Sr2AuN in No. 166; DFT-r2SCAN; nearest neighbours (Sr–N): 2.62 Å; nearest neighbours (Sr–Au): 3.26 Å